Simulation summary

- Cu (110) (Fm-3m)/ZnSe2 (110) (Pa-3) interface: r2SCAN+rVV10 (remark: this method failed a lab check: work of separation) work of separation 1.95 J/m²
- interface between Cr (110) and C-ended W2C (110) (ζ-Fe2N type): r2SCAN+rVV10 work of separation 3.73 J/m², work of adhesion (at most twice the metal's surface energy) 3.73 J/m², spacing 1.50 Å
- Si–Ge0.59375Si0.40625 heterointerface (substrate: Si0.6875Ge0.3125(001)): HSE06 with spin–orbit coupling electron barrier from the first layer into the second 0.407 eV, hole barrier from the first layer into the second -0.461 eV, calculated first layer's gap 0.918 eV, calculated second layer's gap 0.864 eV
- SrTiO3 (100) (Pm-3m)/Ge (110) (Fd-3m) interface, lattice match 3: r2SCAN+rVV10 work of separation 0.592 J/m², shortest distance across 1.93 Å, interface dipole -0.660 eV
- film of TmIn3 (110) (Pm-3m) on AgAlSe2 (101) (I-42d): r2SCAN+rVV10 with HSE06 band edges (remark: this method failed a lab check: a barrier's change between two metals on one substrate; 4f levels left out) electron barrier 0.663 eV, hole barrier 1.65 eV
- Pmc21 InGaN2(010) [wurtzite (10-10)] on I41/amd BaCu2O2(100): r2SCAN+rVV10 with HSE06 band edges valence offset (film less substrate) -0.458 eV, conduction offset (film less substrate) -1.45 eV
- single-layer Bi2Se3 on a ZrSiSe electrode: r2SCAN+rVV10 with HSE06 band edges (remark: this method failed a lab check: a barrier's change between two contacts, against spectra) hole barrier 1.35 eV
- F-43m GaSb(110) on F-43m AlSb(110): r2SCAN+rVV10 work of separation 1.44 J/m², shortest distance across 2.65 Å, interface dipole 0.0342 eV
- Pnma MgB4(101) on Fd-3m Ge(100): r2SCAN+rVV10 with HSE06 band edges valence offset (film less substrate) 0.197 eV, conduction offset (film less substrate) 0.200 eV
- Zn0.625Mg0.375O–ZnO heterointerface (substrate: In0.375Al0.625N(0001)): HSE06 with spin–orbit coupling electron barrier from the first layer into the second -0.563 eV, calculated first layer's gap 3.34 eV, calculated second layer's gap 2.48 eV
- P63mc GaN(10-10) on C2/m HgCdO2(100): r2SCAN+rVV10 work of separation 1.03 J/m², shortest distance across 1.91 Å, interface dipole 0.369 eV
- Er (0001) (P6_3/mmc)/Y2Si2O7 (010) (C2/m) interface: r2SCAN+rVV10 shortest distance across 2.19 Å, interface dipole 2.05 eV
- CdS (110) (F-43m) on CsHgF3 (110) (Pm-3m): r2SCAN+rVV10 with HSE06 band edges valence offset (film less substrate) 1.64 eV, conduction offset (film less substrate) 1.42 eV
- SrPd5 (0001) (P6/mmm)/Cu (100) (Fm-3m) interface, lattice match 4: r2SCAN+rVV10 work of separation 3.72 J/m², shortest distance across 2.44 Å, contact potential 0.529 eV
- NbSe2 (0001) (P6_3/mmc)/Ti2AlN (0001) (P6_3/mmc) interface, lattice match 3: r2SCAN+rVV10 work of separation 2.93 J/m², shortest distance across 2.45 Å, contact potential 0.827 eV
- film of Au (100) (Fm-3m) on NdOCl (001) (P4/nmm): r2SCAN+rVV10 with HSE06 band edges (remark: this method failed a lab check: a barrier's change between two metals on one substrate; 4f levels left out) electron barrier 2.43 eV, hole barrier 3.51 eV